First-principles data

With r2SCAN-D4//ωB97X-D3(BJ), we obtain for the gas-phase ion-pair formation e⁻ + Ni(EtCp)H → NiH⁺ + EtCp⁻ + e⁻ (remark: not checked against measurements) an E$_{th}$ (thermochemical, 0 K) of 10.01 eV.

Calculations on a 4-atom Ti cluster on the bare, p(2×2)-reconstructed Si(100) surface with buckled dimers (unreacted with the surface) with HSE06+D3(BJ)//r2SCAN+rVV10 (remark: the same calculation in r2SCAN+rVV10 missed its lab check; may include a change of the surface itself; an atom lies within the surface; a much lower form may have been missed; the program warned about an electronic state; the flat form isn't level) yield an energy of the heaped or upright form less the flat-lying form of 1.07 eV.